Calculated properties

According to DFT (r2SCAN), tetragonal ZnMn2CrN (#123) has a unscreened plasma energy of free electrons of 1.99 eV, a least unscreened plasma energy over polarisations of 1.78 eV, a lowest plasmon of 14.43 eV, a sunlight absorbed by an opaque piece of 48 %, a daylight through a 10 nm film of 27 % and a width of hyperbolic range of 0.00 eV. According to r²SCAN shifted to the HSE06 gap, triclinic BaGa2P4O14 (#2) has a refractive index at 589 nm (at 34° from c) of 1.62, a refractive index at 589 nm (at 35° from b) of 1.63 and a refractive index at 589 nm (at 48° from a) of 1.64. At the DFT (r2SCAN) level, trigonal KLa(SO4)2·H2O (#154) shows an electrons per atom (filled shells, K 3p) of 6.0, a band centre from the valence band top (filled shells, K 3p) of -10.24 eV, an electrons per atom (filled shells, La 5d) of 1.0, a band centre from the valence band top (filled shells, La 5d) of -3.68 eV, an electrons per atom (filled shells, La 4f) of 0.2 and a band centre from the valence band top (filled shells, La 4f) of -2.20 eV. At the DFT (r2SCAN) level, monoclinic NpRhNa2Se4 (#10) shows a hole mass (at 8° from the normal to the bc plane) of 1.6 m_e, a hole mass (along b) of 6.2 m_e and a hole mass (at 8° from c) of 6.3 m_e.